Simulation summary

Tl2HgSnI4 in C2/m by r2SCAN with spin–orbit coupling -> Eg (r2SCAN+SOC) 1.35 eV
C8H10Br3NO8Pb in No. 2 by r2SCAN with spin–orbit coupling -> Eg (r2SCAN+SOC) 3.00 eV
ZnTiSb2O6 in No. 6 by r2SCAN with spin–orbit coupling -> Eg (r2SCAN+SOC) 2.98 eV
Ta3SeI7 in No. 186 by r2SCAN with spin–orbit coupling -> Eg (r2SCAN+SOC) 0.71 eV
C16H16NO2Ru in P-1 by r2SCAN with spin–orbit coupling -> Eg (r2SCAN+SOC) 2.64 eV
C21H48N3NaZn in No. 1 by r2SCAN with spin–orbit coupling -> Eg (r2SCAN+SOC) 3.24 eV
K2Ag2BaCl6 in No. 12 by r2SCAN with spin–orbit coupling -> Eg (r2SCAN+SOC) 3.50 eV
Sr2ZnTe2F2 in No. 115 by r2SCAN with spin–orbit coupling -> Eg (r2SCAN+SOC) 2.07 eV
PbFCl-type CaClF by r2SCAN with spin–orbit coupling -> Eg (r2SCAN+SOC) 6.26 eV
Pb3MgBr8 in No. 166 by r2SCAN with spin–orbit coupling -> Eg (r2SCAN+SOC) 2.72 eV
C11H14O2S in No. 4 by r2SCAN with spin–orbit coupling -> Eg (r2SCAN+SOC) 3.98 eV
RbMgSbS3 in No. 11 by r2SCAN with spin–orbit coupling -> Eg (r2SCAN+SOC) 1.91 eV
CuAs2Cl in No. 160 by r2SCAN with spin–orbit coupling -> Eg (r2SCAN+SOC) 0.42 eV
Rb2Na2BaSb2 in No. 166 by r2SCAN with spin–orbit coupling -> Eg (r2SCAN+SOC) 1.03 eV
K3LiSiO4 in P21/c by r2SCAN with spin–orbit coupling -> Eg (r2SCAN+SOC) 4.56 eV
Ag5VS4F2 in Amm2 by r2SCAN with spin–orbit coupling -> Eg (r2SCAN+SOC) 0.43 eV